Computed values

r²SCAN predicts that stannite HgCu2GeS4 in I-42m (-0.75% [110] uniaxial strain) has a calculated bandgap energy of 0.34 eV. When unstrained HgCu2GeS4 (high-temperature orthorhombic, Pmn21) is measured, the band gap is 1.6 eV.
LDA predicts that Mo2SiGe in Cmmm has a calculated bandgap energy of 0.00 eV.
GGA-PBEsol predicts that AlScN2 in P4/mmm (+1.6% biaxial strain parallel to (001), zero out-of-plane strain) has a ΔE vs. the undeformed cell of 7.960 meV/atom and a mean biaxial stress (tension positive) of 7.963 GPa.
r²SCAN predicts that Nb5Ta4 in P-3m1 (constrained to the Ta4W5 lattice) has a DOS within ~0.2 eV of E_F of 1.194 states/eV per atom.
evGW0@r2SCAN predicts that AgAuRb2Se2 in C2/m has a calculated minimum vertical band gap of 2.909 eV.
HISS gives GaAl2Zn6V3 in C2/m a volume of 13.7 A^3/atom.
HISS gives CsNa2ScCl6 in R3 a second-order elastic constant C33 of 27.97 GPa, a second-order elastic constant C44 of 6.21 GPa, a polycrystalline Poisson's ratio ν (Hill average) of 0.313, a speed of sound (longitudinal, polycrystalline) of 3.087 km s⁻¹, an isotropic aggregate V_S of 1.611 km s⁻¹ and a θ_D from the mean sound velocity of 175.2 K.
PBEsol+U predicts that AgCuGa2O4 in P-6m2 (at 4.5 GPa) has a lowest q = 0 optical phonon frequency ν_opt (minus sign if imaginary) of 35.10 cm⁻¹.
GGA-PBEsol predicts that Rh2Ru4MoW in Amm2 has a DOS within ~0.2 eV of E_F of 0.627 states/eV per atom, a shear modulus (VRH average) of 191.3 GPa, a modulus of elasticity (Hill average) of 480.5 GPa, a polycrystalline Poisson's ratio ν (Hill average) of 0.256, a speed of sound (longitudinal, polycrystalline) of 6.598 km s⁻¹ and an isotropic aggregate V_S of 3.781 km s⁻¹.
GGA-PBEsol gives InCaICl2 in Cmc2_1 a volume of 30.9 A^3/atom.
HSE06 predicts that Fe2LaSrO6 in Fm-3m has a polycrystalline Poisson's ratio ν (Hill average) of 0.284, a speed of sound (longitudinal, polycrystalline) of 7.045 km s⁻¹, an isotropic aggregate V_S of 3.872 km s⁻¹ and a θ_D from the mean sound velocity of 567.1 K.
HSE06 predicts that AgK2F5 in P4/mmm (remark: doubtful: it relaxed to a cell whose proportions differ from the given one's by over 8%) has a calculated bandgap energy of 1.55 eV.
HSE06 gives RhIrBaB2 in F222 a DOS within ~0.4 eV of E_F of 0.173 states/eV per atom.
vdW-DF2 gives BiGaO2S in P4mm (remark: without LO-TO splitting) a maximum zone-center phonon frequency (no LO-TO splitting) of 455 cm⁻¹.
r²SCAN predicts that ZnMg4S2Te2Se in Cm has a D_calc of 3.502 g/cm^3, a mean nearest-neighbour (NN) spacing of 2.500 Å, a lattice parameter a of 21.85 Å, a unit-cell parameter b of 4.237 Å, a lattice parameter c of 5.964 Å and a conventional unit-cell parameter β of 105.6 °.
GGA-PBEsol gives AlGa2N3 in P-3m1 (remark: without LO-TO splitting) a maximum zone-center phonon frequency (no LO-TO splitting) of 694 cm⁻¹.